First-principles data

Compound; Symmetry; Case; Functional; Result
MoNbN₂; P3̄m1; [0001] axis strained uniaxially by +2%; PBE; average transverse strain -0.456 %
AlBN₂; P3̄m1; -; rVV10; calculated band-gap energy 2.02 eV